Crystal, Space group, Case, Theory, Result
PtSr₄As₂, #122, "temperature: 600, bands: hse06, carriers: electrons, doping: 19", "AMSET without the carriers' screening of phonons (r²SCAN's bands fitted to HSE06's, with spin-orbit coupling)", mobility of electrons at 600 K by AMSET 6 cm²/(V s); mobility of electrons at 600 K by AMSET along the second-best axis 2 cm²/(V s); share of polar phonons in the pure crystal's scattering of electrons at 600 K 95 %; rate at which polar phonons scatter electrons in the pure crystal at 600 K 281.1 per ps; mobility with 10¹⁹ electrons per cm³ at 600 K by AMSET 6 cm²/(V s); conductivity with 10¹⁹ electrons per cm³ at 600 K by AMSET 10 S/cm
GeSb2Te4, C2/m, -, r²SCAN+rVV10, bulk modulus 30 GPa
Al₄Be₂Fe, #63, -, r2SCAN, "highest vibration at Γ, without the longitudinal shift 510 cm⁻¹; lowest optical vibration 41 cm⁻¹; root-mean-square frequency of the vibrations 321 cm⁻¹"
ScHf4Tc3O, P4/mmm, spin-orbit: if heavy, "Eliashberg theory (on r²SCAN's linear response, with PBEsol's spin-orbit correction)", "superconducting temperature by isotropic Eliashberg theory in r2SCAN, with any correction for spin-orbit coupling 0.5 K; superconducting temperature by anisotropic Eliashberg theory in r2SCAN, with any correction for spin-orbit coupling 1.4 K; electron-phonon coupling λ 0.42; logarithmic mean energy of the phonons that couple 19.7 meV; Sommerfeld coefficient γ in r2SCAN, with any correction for spin-orbit coupling 19.87 mJ/(mol K²); London penetration depth without defects in r2SCAN, with any correction for spin-orbit coupling 60 nm"
Bi₃Sn₄, #220, -, r²SCAN+rVV10, bulk modulus 52 GPa
SrCaSn2N4, R-3m, -, r²SCAN+rVV10, energy of formation -0.60 eV/atom
LiAlS₂ (lithium aluminum disulfide), #115, -, DD-RSH-CAM, calculated excess of the least direct gap over the band gap by DD-RSH-CAM 0.07 eV
Hf₃As₂Se₉, #157, -, r²SCAN+D4, energy of formation -1.03 eV/atom
RhRuZrY₄N, #5, spin-orbit: if heavy, r2SCAN, "phonon-limited resistivity at 300 K along the best direction in r2SCAN, with any correction for spin-orbit coupling 142.83 μΩ cm; ratio of the highest to the lowest resistivity by direction in r2SCAN, with any correction for spin-orbit coupling 2.11; phonon-limited resistivity at 77 K by Ziman's formula in r2SCAN, with any correction for spin-orbit coupling 31.83 μΩ cm; rise of the phonon-limited resistivity with temperature at 300 K in r2SCAN, with any correction for spin-orbit coupling 0.357 % per K; Drude lifetime of the electrons at 300 K in r2SCAN, with any correction for spin-orbit coupling 8.2 fs; plasma energy in r2SCAN, with any correction for spin-orbit coupling 1.82 eV"
TlNbO₃ (thallium niobate), #160, -, r²SCAN+rVV10, volume 13.7 Å³/atom
InMgCuTe₃, #8, -, "AMSET without the carriers' screening of phonons (r²SCAN's bands fitted to HSE06's, with spin-orbit coupling)", share of polar phonons in the pure crystal's scattering of holes at 600 K 94 %; ratio of the best axis's peak power factor with holes at 600 K by AMSET to the worst axis's at that doping 2.9; peak power factor with holes at 600 K by AMSET along the best axis 28.2 μW/(cm K²); conductivity with 10¹⁹ holes per cm³ at 600 K by AMSET 41 S/cm; mobility with 10¹⁹ holes per cm³ at 600 K by AMSET 26 cm²/(V s)
PdZrS2, P3m1, -, r²SCAN+rVV10, density 5.64 g/cm³; energy above competing phases 90 meV/atom; cohesive energy 5.42 eV/atom